Task: estimate the HSE06+TS (on r2SCAN+rVV10's structures) result for B2O6Pb3 (space group C2/m, No. 12) (scheme: MBD-FI, parts: layers).
Answer: interlayer binding energy at the HSE06+TS level 25.8 meV/Å²

Task: estimate the HSE06+TS (on r2SCAN+rVV10's structures) result for 1T-PtSe2 (space group P-3m1) (scheme: MBD-FI, parts: layers).
Answer: interlayer binding energy at the HSE06+TS level 22.8 meV/Å²

Q: What does HSE06+TS give for SeSi2 (space group Cmcm, No. 63) (scheme: MBD-FI, parts: layers)?
A: The interlayer binding energy at the HSE06+TS level is 16.7 meV/Å².

Q: What does HSE06+TS (on r2SCAN+rVV10's structures) give for Bi3SbTe6 (space group P2_1/m, No. 11) (scheme: MBD-FI, parts: layers)?
A: The interlayer binding energy at the HSE06+TS level is 34.3 meV/Å².